{"compound": "Na₃MnH₆", "space_group": "R-3, #148", "system": "-2.4% equibiaxial strain in (11-20)", "method": "HSEsol", "calculated bandgap energy [eV]": 2.31}
{"compound": "Mg3HgS2SeTe", "space_group": "Cm", "method": "HISS", "electron band mass [m₀]": 0.21}
{"compound": "MgScNO", "space_group": "P4/mmm, #123", "system": "+2.4% [001] uniaxial strain", "method": "PBEsol", "average volume per atom [Å3/atom]": 10.6}
{"compound": "K2CaMg2Te4", "space_group": "C2/m", "method": "r²SCAN", "average of the 4 shortest interatomic distances from the Mg site [Å]": 2.810}
{"compound": "Mo₂WRu₃Ni₆", "space_group": "C2/m, #12", "system": "-3.6% biaxial strain in (001), no Poisson relaxation", "method": "PBEsol", "remark": "without LO-TO splitting", "maximum zone-center phonon frequency (no LO-TO splitting) [1/cm]": 315}
{"compound": "GaAl₂P₂Sb", "space_group": "I-4m2, #119", "system": "-1.2% [001] uniaxial strain", "method": "vdW-DF-cx", "elastic strain energy [meV/atom]": 0.747, "axial stress under uniaxial loading (tensile positive) [GPa]": -0.851}
{"compound": "Ba₂LaTaO₆", "space_group": "C2/m, #12", "system": "-3% equibiaxial strain in (001)", "method": "evGW0@r²SCAN", "calculated Eg^dir [eV]": 5.495}
{"compound": "C₂H₃AgClN", "space_group": "P2₁/m, #11", "system": "under 1.5 GPa pressure", "method": "PET-OMat-S+D3(BJ) (machine-learned potential)", "average volume per atom [Å3/atom]": 12.1}
{"compound": "BaLuF₅", "space_group": "P4/mmm, #123", "method": "PBEsol", "ΔHf [eV atom⁻¹]": -3.98}
{"compound": "BaCaOsO₆", "space_group": "P3, #143", "method": "PBEsol", "vt (polycrystal) [km/s]": 2.360, "elastic Debye temperature θD [K]": 334.3}
{"compound": "BeCdZn₂Te₄", "space_group": "Cm, #8", "method": "PBEsol", "frequency of the lowest Γ-point optical mode (negative values denote imaginary frequencies) [1/cm]": 36.57, "relative permittivity εr (electronic contribution, averaged over directions)": 8.644, "directionally averaged long-wavelength refractive index": 2.940}
{"compound": "PtPdCoNi₃", "space_group": "R3m, #160", "method": "PBEsol", "mean density of states in a window of roughly ±0.4 eV centred on EF [states/eV per atom]": 1.499, "spin polarization around the Fermi energy [%]": -64.64, "Hill-averaged shear modulus GH [GPa]": 87.28, "Young's modulus (Voigt–Reuss–Hill average) [GPa]": 232.3, "maximum zone-centre phonon frequency ω_max of the modelled cell [1/cm]": 408.5, "maximum site-projected spin moment [μ_B]": 1.916}